{"compound": "YCu2Zn", "space_group": "P63/mmc", "method": "phonons alone in r2SCAN, at 300 K", "electron mean free path λ at room temperature (r2SCAN) [nm]": 4.6}
{"compound": "Al2NiSc", "space_group": "Cmcm", "method": "phonons alone in r2SCAN, at 300 K", "electron mean free path λ at room temperature (r2SCAN) [nm]": 10.1}
{"compound": "HgPt2Sb", "space_group": "Pbcm", "method": "phonons alone in r2SCAN, at 300 K", "electron mean free path λ at room temperature (r2SCAN) [nm]": 11.3}
{"compound": "C3Hf8N2", "space_group": "C2/m", "method": "phonons alone in r2SCAN, at 300 K", "electron mean free path λ at room temperature (r2SCAN) [nm]": 5.7}
{"compound": "ScMgCuAu", "space_group": "F-43m", "method": "phonons alone in r2SCAN, at 300 K", "electron mean free path λ at room temperature (r2SCAN) [nm]": 6.9}
{"compound": "AlGeSc", "space_group": "Cmcm", "method": "phonons alone in r2SCAN, at 300 K", "electron mean free path λ at room temperature (r2SCAN) [nm]": 11.3}
{"compound": "SmNiZn2", "space_group": "Cmcm", "method": "phonons alone in r2SCAN, at 300 K", "electron mean free path λ at room temperature (r2SCAN) [nm]": 5.4}
{"compound": "Cu3Sn4", "space_group": "R-3m", "method": "phonons alone in r2SCAN, at 300 K", "electron mean free path λ at room temperature (r2SCAN) [nm]": 12.3}